With HSE06, we obtain for AlGa$_3$N$_2$As$_2$ (space group P3m1, trigonal) an atomic volume of 16.4 Å3/atom. Calculations on AlCo$_2$Ge$_2$ (space group P-3m1, trigonal) with LDA yield a calculated E$_{gap}$ of 0.00 eV. Calculations on Bi$_4$SnSe$_7$ (space group P-3m1, trigonal) (with the lattice vectors of SnBi$_4$S$_7$) with HISS+SOC yield a calculated lowest direct bandgap of 0.376 eV. With PBEsol, we obtain for rock-salt CdS (space group Fm-3m) (+1% biaxial strain in the (001) plane) (remark: doubtful: the gap is so narrow that the bands may be crossed or inverted) a calculated E$_{gap}$ of 0.03 eV. Measurements on unstrained CdS (hexagonal (greenockite)) find a band gap of 2.42 eV (direct). Calculations on Pb6SSe5 (space group C2/m) with TASK (remark: doubtful) yield a directionally averaged hole effective mass (harmonic mean) of 0.163 m_e. Calculations on Ga$_2$Se$_2$S (space group Cm, monoclinic) with rVV10 yield a lowest optical phonon frequency at Γ (imaginary shown as negative) of 19.82 cm^-1. With PBEsol, we obtain for Li3ClI2 (space group Imm2) an electron effective mass m* of 0.39 m_e. With r2SCAN, we obtain for AgLaO (space group P4/nmm, tetragonal) an atomic volume of 21.4 Å3/atom.